DFT results

vacancy-ordered double perovskite K₂PdBr₆ | r2SCAN+rVV10 | formation energy: -1.11 eV per atom